Simulation summary

1. ZnAl2Te2Se2 in C2: r2SCAN+rVV10 computed band gap E_g 1.93 eV